| Crystal | Space group | System | Theory | Remark | m_e* [m0] |
|---|---|---|---|---|---|
| Pt3NiO8 | P-3m1 | - | LDA+U | - | 1.40 |
| Cd3PbS2Te2 | R3m | - | MS0 | - | 0.20 |
| CCl2F3I | Cmce | -1.2% uniaxial strain along [001] | HSE06+D3(BJ) | doubtful | 3.68 |
| Si2H7NS | Cc | +1.5% biaxial strain in the (001) plane | HSE06 | - | 0.61 |
| C12H6N2O2S | P2_1/c | - | rVV10 | - | 4.93 |
| InAg3P2O8 | C2/m | +1.5% biaxial strain in the (001) plane | LDA | - | 0.42 |
| C2H6O6 | P2_1/c | at 6 GPa | vdW-DF-cx | - | 4.04 |
| Zn5PbS6 | P3m1 | - | r2SCAN | - | 0.92 |
| chalcopyrite-type CuPN2 | - | +0.8% biaxial strain in the (100) plane | GLLB-SC | - | 0.42 |
| SnPtS2Se2 | Pm | - | SG4 | - | 0.53 |
| PtNa2C6N6 | P-31m | - | mTASK | doubtful | 4.82 |
| InGa2TeSe2 | - | sheet, +3% uniaxial strain in its plane, at right angles to a shortest lattice vector | r2SCAN | - | 0.17 |